Calculated properties

Ca3In [Fm-3m] was studied in DFT-r2SCAN, where its magnetization M equals 0.00 μB/atom.
Ca2GeO4 [Fd-3m] was studied in r2SCAN+U, where its magnetization M equals 0.00 μB/atom.
Within DFT-r2SCAN, Y₆Rh₃Si₅ [#8] is found to have a magnetization M of 0.00 μB/atom.
V₂OI₂ [#139] was studied in r2SCAN+rVV10, where its magnetization M equals 0.00 μB/atom.
RbTl4F5 [I4/mmm] was studied in HSEsol, where its magnetization M equals 0.00 μB/atom.
Within DFT-r2SCAN, Ag₂FeSnSe₄ [#121] is found to have a magnetization M of 0.00 μB/atom.
Rb₂VBr₄ [#139] was studied in r2SCAN+U+rVV10, where its magnetization M equals 0.00 μB/atom.
NaAuHfF6 [P-6] was studied in DFT-r2SCAN, where its magnetization M equals 0.00 μB/atom.
CeTiB₄ [#65] was studied in DFT-r2SCAN, where its magnetization M equals 0.00 μB/atom.
LaO [P-3m1] was studied in DFT-PBE, where its magnetization M equals 0.00 μB/atom.
Ni₂F₅ [#15] was studied in DFT-PBE, where its magnetization M equals 0.00 μB/atom.
Within r2SCAN+U+rVV10, MgThI₅Br [#1] is found to have a magnetization M of 0.00 μB/atom.
Within r2SCAN+rVV10, Ta3WS8 [R3m] is found to have a magnetization M of 0.00 μB/atom.
CsZnFeSe₃ [#40] was studied in r2SCAN+rVV10, where its magnetization M equals 0.00 μB/atom.
Within r2SCAN+U, AgVF₈ [#2] is found to have a magnetization M of 0.00 μB/atom.
TlSb [#216] was studied in DFT-r2SCAN, where its magnetization M equals 0.00 μB/atom.
Within r2SCAN+rVV10, NaSbBr₆ [#84] is found to have a magnetization M of 0.00 μB/atom.
Within r2SCAN+D4, YOI [#129] is found to have a magnetization M of 0.00 μB/atom.
Within DFT-r2SCAN, Cs3PtF [R-3c] is found to have a magnetization M of 0.00 μB/atom.
Within DFT-PBE, Fe₆GaAs [#123] is found to have a magnetization M of 1.44 μB/atom.
CrNiRh [#11] was studied in DFT-r2SCAN, where its magnetization M equals 0.00 μB/atom.
LaNiReO₆ [#11] was studied in r2SCAN+U, where its magnetization M equals 0.00 μB/atom.
Within DFT-HSE06, YAlTeO₆ [#149] is found to have a magnetization M of 0.00 μB/atom.
Within DFT-r2SCAN, Fe₄OsRh₃ [#229] (remark: the magnetic order is undecided) is found to have a magnetization M of 2.25 μB/atom.